Computed values

## Mn3Pt12Ag (P4/mmm)
r2SCAN results
D(EF): 0.78 per eV per atom

## Sc6Pd5Zn (Cmmm)
r2SCAN results
D(EF): 0.62 per eV per atom

## tetragonal CaYS2 (calcium yttrium sulfide) (P4/mmm, #123)
r2SCAN results
D(EF): 0.28 per eV per atom

## cubic Mn (P4132, #213)
r2SCAN results
D(EF): 0.32 per eV per atom

## monoclinic intermetallic MgAg6Al2 (C2/c, #15)
r2SCAN results
D(EF): 0.24 per eV per atom

## CaLaRh2Al (Imm2)
r2SCAN results
D(EF): 0.49 per eV per atom

## monoclinic V2WTe6 (vanadium tungsten telluride) (C2/m, #12)
r2SCAN+rVV10 results
D(EF): 0.16 per eV per atom

## monoclinic intermetallic Ti3Ta2Nb2 (C2/m, #12)
r2SCAN results
D(EF): 1.24 per eV per atom

## orthorhombic intermetallic Ca2ZrRh3 (Cmmm, #65)
r2SCAN results
D(EF): 0.41 per eV per atom

## trigonal VCrGaC (vanadium chromium gallium carbide) (P-3m1, #164)
r2SCAN results
D(EF): 0.51 per eV per atom

## orthorhombic Na3PdH4 (sodium palladium hydride) (Pmn21, #31)
r2SCAN results
D(EF): 0.12 per eV per atom

## tetragonal ordered In0.8Ga0.2 (P4/nbm, #125)
r2SCAN results
D(EF): 0.49 per eV per atom

## TaAgAl2 (P4/mmm)
r2SCAN results
D(EF): 0.24 per eV per atom

## Sr2CuF8 (C2/m)
r2SCAN results
D(EF): 0.10 per eV per atom

## WCr4Pt (F-43m)
r2SCAN results
D(EF): 1.12 per eV per atom

## monoclinic intermetallic Ca3Ag2Zn4 (C2/m, #12)
r2SCAN results
D(EF): 0.57 per eV per atom